Computed values

carbon dioxide (CO₂), film, in (0001) orientation,, about 8 Å thick, with S for the outermost O
functional: DFT (PBEsol)
ionization potential (IP): 6.09 eV

ordered Mo₀.₂₅W₀.₇₅S₂, ultrathin sheet
functional: LAK
ionization potential (IP): 5.98 eV

CdZn₂S₃ (space group #119), (100) slab, 5.9 Å film
functional: PBEsol+D3(BJ)
ionization potential (IP): 5.94 eV

bismuth telluride (Bi₂Te₃) (space group #166), ultrathin sheet, 2 layers
functional: HSEsol
ionization potential (IP): 5.27 eV
experiment: Bi2Te3 (R-3m): ionisation energy = 5.3 eV (photoemission threshold)

ordered GaP₀.₄As₀.₆ (space group #160), (112̄0) slab, 4.0 Å film
functional: r2SCAN meta-GGA
ionization potential (IP): 5.62 eV

WMoS₃Se (space group #8), ultrathin sheet, 3 layers
functional: r2SCAN+D3(BJ)
remark: doubtful
ionization potential (IP): 5.79 eV

ordered Sn₀.₅Ge₀.₅ (space group #44), (010) slab, 7.2 Å film, hydrogen-capped
functional: HSE06 hybrid DFT
ionization potential (IP): 4.90 eV

magnesium metasilicate (MgSiO₃) (space group #12), (100) slab, 15.5 Å film
functional: DFT (PBE)
ionization potential (IP): 6.50 eV

ordered SnSe₀.₅S₁.₅ (space group #164), ultrathin sheet, 1 layer
functional: PBE+D3(BJ)
ionization potential (IP): 6.46 eV

K₄HgP₂ (space group #166), (112̄0) slab, 14.0 Å film
functional: r2SCAN meta-GGA
ionization potential (IP): 2.82 eV

Mo2SeS3, sheet
functional: DFT (PBE)
remark: doubtful
ionization potential (IP): 5.53 eV

wurtzite zinc sulfide (space group #186), (112̄0) slab, 3.8 Å film
functional: DFT (PBEsol)
ionization potential (IP): 6.30 eV
experiment: ZnS (phase not stated): ionisation energy = 7.5 eV (photothreshold)

GeBrI (space group #156), ultrathin sheet, 3 layers
functional: r2SCAN meta-GGA
remark: doubtful
ionization potential (IP): 5.30 eV

Al5GaSe3S3, sheet
functional: DFT-LDA
remark: doubtful
ionization potential (IP): 5.80 eV

ordered Sc₀.₅Al₀.₅N (space group #123), (110) slab, 6.4 Å film
functional: DFT (PBEsol)
ionization potential (IP): 3.63 eV

lead telluride (PbTe) (space group #225), (110) slab, 4.5 Å film
functional: r2SCAN+rVV10
ionization potential (IP): 4.88 eV
experiment: PbTe (Fm-3m): ionisation energy = 5 eV (photoemission threshold)